{"formula": "a-Al2O3/a-InGaZnO4 stack", "case": "Ga atom (bonded to 1 H at 1.70 Å and 4 O at 1.88 to 1.95 Å; bonded to the added H; 0.8 Å into the amorphous InGaZnO4 from the interface) at an O vacancy with added 2 H (charge +2; 1.7 Å into the amorphous InGaZnO4 from the interface) in a stack", "xc": "hybrid DFT (HSE06)", "remark": "one small model of the interface", "IAO atomic charge of gallium in the electronic ground state [e]": 0.96}
{"formula": "SiO2 on the polar faces of GaN", "case": "Ga atom (bonded to 3 N at 1.92 to 1.94 Å and 1 O at 2.01 Å; bonded to the added O; 0.8 Å into the GaN from the interface at the Ga face (0001) of GaN) at a Ga dangling bond (backed by three N) with added OH (charge 0; 0.4 Å into the amorphous SiO2 from the interface at the Ga face (0001) of GaN) in a stack", "xc": "hybrid DFT (HSE06)", "remark": "one small model of the interface", "IAO atomic charge of gallium in the electronic ground state [e]": 0.97}
{"formula": "a-HfO2/a-In3GaZn2O8 stack", "case": "Ga atom (bonded to 4 O at 1.80 to 1.93 Å; 3.7 Å from the defect's centre; 0.9 Å into the amorphous HfO2 from the interface) at N on O's site with added H (charge +6; 1.2 Å into the amorphous In3GaZn2O8 from the interface) in a stack", "xc": "hybrid DFT (HSE06)", "remark": "one small model of the interface; includes a wider rearrangement of the stack; atoms move off their sites", "IAO atomic charge of gallium in the electronic ground state [e]": 1.00}